Computed values

Compound & System & Theory & Remark & Harmonic wavenumber [cm-1] \\
\hline
α-cristobalite SiO$_{2}$(101) surface with 4.9 single silanol groups per nm² & loss peak (mostly the bend of OH bonded to Hf and Si) in the infrared difference spectrum (after less before, reacting groups only, field normal to the surface, 20 cm-1 line width) of the step O-HfBr3* + H2S → O-HfBr2(SH)* + HBr (earlier: HfBr4 binds at O-H and loses Br as HBr), simulation cell of 1.6 nm² & r2SCAN+rVV10 & such values missed their lab check in r2SCAN+rVV10; the product may have lower forms & 1145 \\